First-principles data

GeSi3O8 (Cmmm, No. 65), under biaxial strain of +0.8% in the (001) plane / PBEsol / hole effective mass m_h* harmonically averaged over directions: 1.264 m0 / strain energy E_s: 1.314 meV per atom / mean in-plane stress σ_∥ (positive = tensile): 3.651 GPa
Sn3S4Se2, 2D sheet, uniaxial strain ε_yy = -0.75%, y in-plane and ⊥ shortest lattice vector / PBEsol / hole effective mass m_h* harmonically averaged over directions: 0.403 m0 / strain energy E_s: 0.556 meV per atom / uniaxial stress (tension positive): -0.513 N/m
matlockite (PbFCl) (P4/nmm, No. 129), under biaxial strain of -3% in the (001) plane / WC / hole effective mass m_h* harmonically averaged over directions: 0.896 m0
BiMn2VO7 (Cm), +2% biaxial strain in the (001) plane, other dimensions held / PBE (remark: doubtful) / hole effective mass m_h* harmonically averaged over directions: 1.488 m0
AlF3 (Pm-3m), -1% biaxial strain in the (001) plane / PBEsol (remark: doubtful) / hole effective mass m_h* harmonically averaged over directions: 2.571 m0
HfTiSi2N4O2 (P1, No. 1) / LDA+U / hole effective mass m_h* harmonically averaged over directions: 1.373 m0
Ge4S2SeTe (Pm, No. 6), (001) in-plane biaxial strain of +2%, no out-of-plane cell relaxation / LDA / hole effective mass m_h* harmonically averaged over directions: 0.370 m0 / mean in-plane stress σ_∥ (positive = tensile): 2.007 GPa
potassium hexachlorotitanate (P21/c, No. 14), lattice parameters set to K2SnCl6 values / LDA (remark: doubtful) / hole effective mass m_h* harmonically averaged over directions: 2.893 m0
K4CdP2 (R-3m) / r2SCAN / hole effective mass m_h* harmonically averaged over directions: 2.366 m0
cadmium pyrotantalate (Fd-3m, No. 227) / PBEsol (remark: doubtful) / hole effective mass m_h* harmonically averaged over directions: 1.637 m0
Ga2AlN3 (P3m1, No. 156), ε_[11-20] = +3%, uniaxial / LDA (VWN) / hole effective mass m_h* harmonically averaged over directions: 0.485 m0
Mg2CdZnS4 (Pm) / PBE+D3+SOC / hole effective mass m_h* harmonically averaged over directions: 0.578 m0
Ga2PAs (P3m1, No. 156), lattice parameters set to Al2PAs values / LDA / hole effective mass m_h* harmonically averaged over directions: 0.158 m0
tungsten triselenide (P4/ncc, No. 130) / revTPSS / hole effective mass m_h* harmonically averaged over directions: 1.027 m0
tantalum pentoxide (Cmmm, No. 65), under biaxial strain of +1.5% in the (001) plane / RPBE / hole effective mass m_h* harmonically averaged over directions: 2.177 m0
In2SeS (P-6m2, No. 187) / LDA / hole effective mass m_h* harmonically averaged over directions: 0.149 m0 / Hill shear modulus: 17.71 GPa / Young's modulus E in the Hill approximation: 45.48 GPa / single-crystal elastic constant C11: 75.27 GPa / single-crystal elastic constant C12: 26.42 GPa
W2Mo2Se7Te (Pm) / GFN1-xTB (tight binding) (remark: doubtful: it relaxed to a cell whose proportions differ from the given one's by over 8%) / hole effective mass m_h* harmonically averaged over directions: 0.730 m0 / Hill shear modulus: 37.76 GPa / Young's modulus E in the Hill approximation: 92.15 GPa / Poisson's ratio (Hill): 0.220
LuBiSc2O6 (P4/mmm, No. 123) / LDA (remark: doubtful) / hole effective mass m_h* harmonically averaged over directions: 0.899 m0
Pb3SnTi2O9 (Cm) / PBE+rVV10L / hole effective mass m_h* harmonically averaged over directions: 0.586 m0
cubic perovskite PbSnO3 (Pm-3m) / PBEsol (remark: doubtful) / hole effective mass m_h* harmonically averaged over directions: 1.409 m0
Sr2HfTiO6 (P4/mmm), +3% uniaxial strain along [100], other dimensions held / PBEsol / hole effective mass m_h* harmonically averaged over directions: 1.253 m0 / strain energy E_s: 10.52 meV per atom / longitudinal stress in uniaxial tension (+) or compression (−): 8.907 GPa
vacancy-ordered double perovskite rubidium hexachlorotellurate (Fm-3m, No. 225), under biaxial strain of -2.4% in the (001) plane / PBE / hole effective mass m_h* harmonically averaged over directions: 1.948 m0 / strain energy E_s: 2.494 meV per atom / mean in-plane stress σ_∥ (positive = tensile): -0.460 GPa
potassium hexabromostannate (Fm-3m, No. 225), at a pressure of 2 GPa / SCAN (remark: doubtful) / hole effective mass m_h* harmonically averaged over directions: 0.835 m0
Ga5P4As (R3m, No. 160) / r2SCAN / hole effective mass m_h* harmonically averaged over directions: 0.229 m0